DFT results

We ran DFT (PBEsol) on rhombohedral Ti-Nb compound Ti2Nb5 (space group R-3m) and found that its bulk modulus is 162 GPa. When m-lanthanum niobate (+0.8% axial strain in the [001] direction) is calculated with DFT (PBEsol), the lowest optical phonon at the zone centre (negative if imaginary) is 111.1 cm⁻¹, the mean electronic relative permittivity is 4.909 and the long-wavelength refractive index (mean over directions) is 2.216. In experiments on unstrained LaNbO4 (fergusonite, C2/c), the refractive index is 2.187 (single crystal, greatest principal value). We ran BEEF-vdW on orthorhombic calcium yttrium germanide CaYGe2 (space group Amm2) and found that its volume is 23.9 Å³ per atom. We ran r2SCAN meta-GGA on orthorhombic TiTa2CN2 (space group Ama2) and found that its volume is 11.3 Å³ per atom. When tetragonal Mg-Y-Ni compound Mg2YNi2 (space group I4/mmm) is calculated with HISS, the volume is 18.2 Å³ per atom. When Mg3NCl2I (space group Pm) is calculated with r2SCAN+rVV10, the mean distance from the Mg site to its first shell of neighbours is 2.024 Å. When orthorhombic Co4Sc2BCSi2 (space group Amm2) is calculated with MACE-MPA-0 (machine-learned potential), the transverse speed of sound in a polycrystal is 3.631 km/s and the elastic Debye temperature is 532.2 K. We ran PBEsol+D3(BJ) on trigonal ordered Ga0.625Al0.375Sb (space group P3m1) (remark: doubtful: it includes the strain energy of another functional's geometry) and found that its formation energy is -0.04 eV per atom. We ran vdW-DF-cx on rhombohedral ScBi3Se3Te3 (space group R3m) and found that its hole mass (harmonic mean over directions) is 2.807 m_e. When V4RhAu3 (space group I4/mmm) is calculated with DFT (PBEsol), the lowest optical phonon at the zone centre (negative if imaginary) is 64.67 cm⁻¹. When rhombohedral indium gallium aluminum oxide InGa2AlO6 (space group R-3) ((0001) plane strained biaxially by -0.75%) is calculated with DFT (PBEsol) (remark: without LO-TO splitting), the highest zone-center phonon is 689 cm⁻¹. We ran PET-OMat-S (machine-learned potential) on tetragonal Ba-Ag compound Ba2Ag (space group I4/mcm) (at the lattice parameters of Ca2Ag) and found that its lowest optical phonon at the zone centre (negative if imaginary) is -45.70 cm⁻¹. We ran r2SCAN+D3(BJ) on orthorhombic gold aluminum sulfide AuAlS2 (space group Pccm) and found that its electron effective mass is 0.35 electron masses. When Mo2CoB2 (space group Immm) is calculated with rev-vdW-DF2, the density of states within about 0.2 eV of the Fermi level is 0.537 states/eV per atom. We ran HSE06 hybrid DFT on OsCuAl (space group P4/nmm) and found that its lowest optical phonon at the zone centre (negative if imaginary) is 80.83 cm⁻¹. When monoclinic Ga3InAsSb3 (space group Cm) is calculated with OFR2, the formation energy is 0.02 eV per atom. When tetragonal calcium aluminum bismuth oxide Ca2AlBiO6 (space group I4/m) is calculated with SevenNet-0 (machine-learned potential), the formation energy is -2.25 eV per atom. We ran DFT (PBEsol) on trigonal barium zinc phosphide BaZn2P2 (space group P-3m1) (at the lattice parameters of SrZn2P2) and found that its mean distance to the nearest neighbour is 2.550 Å and its mean distance from the Ba site to its 6 nearest neighbours is 3.065 Å. When orthorhombic Rh-Zr-Cd compound Rh2Zr3Cd (space group Fmmm) is calculated with r2SCAN meta-GGA, the lowest optical phonon at the zone centre (negative if imaginary) is -81.10 cm⁻¹. We ran GAM on trigonal InBaO6I (space group P312) and found that its volume is 16.7 Å³ per atom. When orthorhombic barium silver phosphide BaAg2P4 (space group Fddd) is calculated with DFT (PBEsol), the volume is 21.7 Å³ per atom. When Zr6GaSb (space group Pm-3) is calculated with r2SCAN meta-GGA, the formation energy is -0.40 eV per atom. We ran r2SCAN+D3(BJ) on monoclinic Ga3Au3SSe5 (space group Cm) and found that its mean distance from the Au site to its 4 nearest neighbours is 2.714 Å. When rhombohedral ordered BaS0.5Se0.5 (space group R-3m) (-2.4% axial strain in the [0001] direction) is calculated with N12-SX, the calculated smallest direct gap is 3.212 eV.